Simulation summary

ZrSi (Cmcm), exchange of a host Zr atom with a neighboring Zr vacancy, 3.44 Å jump with fractional vector 0, 0.29, -0.5; r2SCAN + a wind-force scattering model (remark: this method missed its lab check; the calculated sign isn't robust; its sign is often wrong in transition metals); wind effective charge–resistivity product K for current along the hop direction (negative if the atom is pushed with the electrons) 4 μΩ-cm; wind-force coefficient for electromigration, K = ρZ*_wind, with j ∥ b (negative = force in the direction of electron flow) 139 μΩ-cm; electromigration wind coefficient K, ρ × Z*$_{wind}$, with j ∥ c (negative = force in the direction of electron flow) -315 μΩ-cm
amorphous In-Ga-Zn oxide (In:Ga:Zn = 4:1:1), In atom (bonded to 6 O at 2.11 to 2.31 Å), defect-free, quenched sample 2; r2SCAN with semicore states (remark: such values missed their lab check, which had only other elements; a learned potential made the glass); ¹¹⁵In NQCC (C_Q) 260 MHz
gas-phase reaction SnH2Br2 → SnH2Br + Br; r2SCAN-D4//PBE0-D3(BJ); bond dissociation enthalpy, ΔH_298 319.4 kJ/mol
CH2CHCCH adsorbed on Ni/Si-terminated NiSi(010) (axes b < a < c); optB88-vdW//rev-vdW-DF2 (remark: the same calculation in rev-vdW-DF2 missed its lab check on binding energies); ΔG$_{ads}$ (harmonic approximation, 200 °C, 10 Pa) -1.81 eV; ΔG$_{ads}$ (harmonic approximation, 300 °C, 10 Pa) -1.49 eV; ΔG$_{ads}$ (harmonic approximation, 400 °C, 10 Pa) -1.18 eV